Simulation summary

* Pd3Rh [I4/mmm], Co on the Pd site (Co_Pd) (site 1 of 2), 1-in-24 replacement: DFT (PBEsol) density of states within about 0.4 eV of the Fermi level 1.576 states/eV per atom, spin polarisation near the Fermi level -5.06 %, net spin moment of the cell 10.9 μB, largest spin moment on one atom 2.117 μB
* Mg2Si [Pnma], Sn substituting for Mg (12-fold site), 1 in 16: OFR2 density of states within about 0.4 eV of the Fermi level 0.226 states/eV per atom
* SnAu5As2 [Immm]: DFT (PBEsol) density of states within about 0.4 eV of the Fermi level 0.388 states/eV per atom
* SnAgPd2 [Fm-3m], Ni on the Pd site (Ni_Pd), with 6.25% nickel: DFT (r2SCAN) density of states within about 0.4 eV of the Fermi level 0.363 states/eV per atom
* BiNiLa [P6_3/mmc], Cd on the Bi site (Cd_Bi), 1-in-12 replacement: DFT (r2SCAN) density of states within about 0.4 eV of the Fermi level 0.518 states/eV per atom
* Hf4NiAl [P4/mcc], neutral Hf vacancy, 24-atom cell: DFT (PBEsol) density of states within about 0.4 eV of the Fermi level 1.066 states/eV per atom
* rock-salt InAs [Fm-3m], Si substituting for In, 12.5% Si: DFT (PBEsol) (remark: doubtful: the k-mesh, or the interpolation on it, may be too coarse) density of states within about 0.4 eV of the Fermi level 0.452 states/eV per atom
* ordered Zr0.5Ti0.5N [P4mm]: v2-sregTM density of states within about 0.4 eV of the Fermi level 0.402 states/eV per atom
* InAu2Lu2 [P4/mbm]: rMS-RPBEl density of states within about 0.4 eV of the Fermi level 0.515 states/eV per atom
* W5Ti3 [C2/m], neutral C in an interstitial position (C_i), periodic cell with 24 atoms: HISS density of states within about 0.4 eV of the Fermi level 0.575 states/eV per atom
* Al3CoTa2 [P6_3/mmc], neutral O in an interstitial position (O_i), periodic cell with 36 atoms: optPBE-vdW density of states within about 0.4 eV of the Fermi level 0.646 states/eV per atom
* Ni12FeMn3 [Cmmm]: DFT (r2SCAN) density of states within about 0.4 eV of the Fermi level 0.539 states/eV per atom, spin polarisation near the Fermi level -33.79 %, largest spin moment on one atom 3.635 μB
* NiFe2Mn [P3m1]: DFT (r2SCAN) (remark: doubtful: the cell's symmetry or starting geometry may have kept it from a lower structure) density of states within about 0.4 eV of the Fermi level 0.946 states/eV per atom, spin polarisation near the Fermi level -65.96 %
* Al2CuCo [Fm-3m]: BEEF-vdW density of states within about 0.4 eV of the Fermi level 0.522 states/eV per atom
* NbTaN [P-3m1], neutral interstitial Nb (Nb_i), periodic cell with 24 atoms: hybrid DFT (HSE06) density of states within about 0.4 eV of the Fermi level 0.395 states/eV per atom
* ZrCuSn [P-6m2]: hybrid DFT (HSE06) density of states within about 0.4 eV of the Fermi level 0.315 states/eV per atom
* In3Ir2Sc3 [P-62m]: MS-PBEl density of states within about 0.4 eV of the Fermi level 0.591 states/eV per atom
* SnTi3 [Pm-3n], Sb on the Sn site (Sb_Sn), 1-in-8 replacement: DFT (PBEsol) density of states within about 0.4 eV of the Fermi level 1.495 states/eV per atom
* AlCoSi [P2_1/m], Pd on the Co site (Pd_Co), 1-in-12 replacement: HISS (remark: doubtful: this method may have relaxed the cell to another structure than the given one) density of states within about 0.4 eV of the Fermi level 0.256 states/eV per atom
* Ba2TiFeO6 [Fm-3m]: rVV10+U density of states within about 0.4 eV of the Fermi level 0.441 states/eV per atom, spin polarisation near the Fermi level 30.94 %, largest spin moment on one atom 3.885 μB
* Mo2TaS3Se3 [Cm]: HSE06+D3(BJ) density of states within about 0.4 eV of the Fermi level 0.238 states/eV per atom
* CoIr2Mo [Amm2]: DFT (PBEsol) density of states within about 0.4 eV of the Fermi level 0.749 states/eV per atom, spin polarisation near the Fermi level 2.68 %, largest spin moment on one atom 0.551 μB
* In3Ag2RhLa3 [P31m], neutral In-on-Ag antisite defect (In_Ag), periodic cell with 27 atoms: r2SCAN+SOC density of states within about 0.4 eV of the Fermi level 0.779 states/eV per atom
* GaY6Te5 [C2/m]: DFT (PBEsol) density of states within about 0.4 eV of the Fermi level 0.436 states/eV per atom, shear modulus (Hill average) 34.07 GPa, Young's modulus (Hill average) 86.85 GPa, Poisson's ratio (Hill average) 0.275, longitudinal speed of sound in a polycrystal 4.209 km/s, transverse speed of sound in a polycrystal 2.346 km/s